Y2Rh3Al in R-3m
functional: HSE06 hybrid DFT
remark: doubtful: it includes the strain energy of another functional's geometry
energy of formation: -1.10 eV/atom

rhombohedral antimony in R-3m, +1% biaxial strain parallel to (11-20), zero out-of-plane strain
functional: r2SCAN meta-GGA
remark: doubtful: the k-mesh, or the interpolation on it, may be too coarse
density of states within about 0.2 eV of the Fermi level: 0.052 states/eV per atom